compound & symmetry & method & result & experiment \\
\hline
triclinic C13H14O3 & P-1 & r2SCAN+rVV10 & effective mass of holes at 2° to the b-axis 14 mₑ & - \\
triclinic C10H6F3LiN6 & P-1 & r2SCAN+rVV10 & mh* (∥ a) 5.9 mₑ & - \\
CoSbS & Pca21 & DFT (r2SCAN) & effective mass of holes in the b direction 0.43 mₑ; mh* (∥ a) 0.91 mₑ; hole effective mass along [001] 1.2 mₑ & - \\
GdBiO2S & P3m1 & DFT (r2SCAN) & mh (∥ ab) 1.7 mₑ; hole effective mass along [001] 0.39 mₑ & - \\
rhombohedral NaNiAsO4 & R-3 & r2SCAN+U & mh (∥ ab) 9.3 mₑ; hole effective mass along [001] 21 mₑ & - \\
β-sodium ferrite & - & r2SCAN+U & hole effective mass along [001] 4.2 mₑ; mh* (∥ a) 5.0 mₑ; effective mass of holes in the b direction 8.1 mₑ & - \\
monoclinic Tl3NpBr7 & Cm & r2SCAN+rVV10 & hole eff. mass (6° from ab-plane normal) 1.5 mₑ; valence-band hole effective mass at an angle of 6° to a 1.7 mₑ; effective mass of holes in the b direction 9.6 mₑ & - \\
tetragonal ZnInGaS4 & I-4 & DFT (r2SCAN) & mh (∥ ab) 1.3 mₑ; hole effective mass along [001] 1.1 mₑ & - \\
monoclinic Cs2NaBP2 & C2/m & r2SCAN+rVV10 & effective mass of holes in the b direction 2.3 mₑ; hole effective mass mh* at 8° from [001] 2.5 mₑ; effective mass of holes at 8° to the bc-plane normal 8.3 mₑ & - \\
trigonal Cs2LiRhBr6 & P-3m1 & r2SCAN+rVV10 & mh (∥ ab) 5.1 mₑ; hole effective mass along [001] 2.6 mₑ & - \\
triclinic La2FeGeO6 & P-1 & r2SCAN+U & hole effective mass at 8° from [1−1−1] 4.5 mₑ; hole effective mass at 7° from [1−11] 4.9 mₑ & - \\
trigonal TiO2 (titanium dioxide) & P3121 & DFT (r2SCAN) & mh (∥ ab) 3.3 mₑ; hole effective mass along [001] 2.3 mₑ & TiO2 (anatase, I41/amd): hole mass = 0.8 m_e \\